Ni(CH3N(CH3)CH2C(CH3)O)(dmap) adsorbed on Al-terminated NiAl(100), dmap: 1-dimethylamino-2-propoxide by rev-vdW-DF2 (remark: close to its periodic image, so may depend on the cell's size) -> shortest Ni-Al distance (adsorbate Ni, surface Al) 2.31 Å, nearest-neighbor distance from adsorbate Ni to surface Ni 2.67 Å, shortest O-Al distance (adsorbate O, surface Al) 1.79 Å, shortest N-Al distance (adsorbate N, surface Al) 2.24 Å, shortest C-Al distance (adsorbate C, surface Al) 2.15 Å, longest C-C bond length in the adsorbate 1.56 Å